First-principles data

We ran optB88-vdW on uranium dialuminide (UAl2) (Fd-3m) and found that its net spin moment is 0.7 μ_B/atom.